Computed values

r²SCAN gives Cu$_2$Co$_8$In$_5$Ga (I4/mmm) a volumetric mass density of 9.249 g/cc, an average nearest-neighbor distance of 2.566 Å, a unit-cell edge length a of 4.346 Å, a lattice parameter c of 23.62 Å and a mean Cu-site bond distance (CN = 8) of 2.486 Å.

GGA-PBEsol gives Cu$_4$PtAl$_5$ (P4/mmm) a volumetric mass density of 7.290 g/cc, an average nearest-neighbor distance of 2.582 Å, a unit-cell edge length a of 3.100 Å, a lattice parameter c of 13.85 Å and a mean Pt-site bond distance (CN = 8) of 2.626 Å.

r²SCAN gives LaPdAl (P-6m2) a volumetric mass density of 6.361 g/cc, an average nearest-neighbor distance of 2.818 Å, a unit-cell edge length a of 4.463 Å, a lattice parameter c of 4.120 Å and a mean Al-site bond distance (CN = 3) of 2.577 Å.

rVV10 predicts that C$_{20}$H$_{28}$F$_2$O$_4$ (P2$_1$/c) has a volumetric mass density of 1.371 g/cc, an average nearest-neighbor distance of 1.181 Å, a lattice parameter c of 11.33 Å, a conventional unit cell angle β of 114.1 degrees and a mean radius of the first coordination shell around the fluorine site of 1.373 Å.

r²SCAN gives WAl$_2$ (I4/mmm) a volumetric mass density of 8.680 g/cc, an average nearest-neighbor distance of 2.682 Å, a unit-cell edge length a of 3.219 Å, a lattice parameter c of 8.783 Å and a mean W-site bond distance (CN = 14) of 2.877 Å.

GGA-PBEsol predicts that ScNbMn2 (P4/mmm) has a volumetric mass density of 7.041 g/cc, an average nearest-neighbor distance of 2.627 Å, a unit-cell edge length a of 3.057 Å, a lattice parameter c of 6.251 Å and a mean Sc-site bond distance (CN = 8) of 2.757 Å.

r²SCAN gives Ta2MoAl8Ni (P3m1) a volumetric mass density of 6.813 g/cc, an average nearest-neighbor distance of 2.563 Å, a unit-cell edge length a of 5.109 Å, a lattice parameter c of 7.897 Å and a mean radius of the first coordination shell around the aluminum site of 2.764 Å.

GGA-PBEsol gives SmSeF (P4/nmm) a volumetric mass density of 7.441 g/cc, an average nearest-neighbor distance of 2.651 Å, a unit-cell edge length a of 3.946 Å, a lattice parameter c of 7.117 Å and a mean Se-site bond distance (CN = 13) of 3.202 Å. In the lab, SmSeF (P4/nmm) shows a = 3.97, c = 7.1 Å (PbFCl type).